{"compound": "W2MoN3", "space_group": "P-6m2", "system": "B substituting for N (next to 6 W), 1 in 12", "method": "GGA-PBEsol", "D(E) averaged from about 0.4 eV below to about 0.4 eV above E_F [states/eV per atom]": 0.474}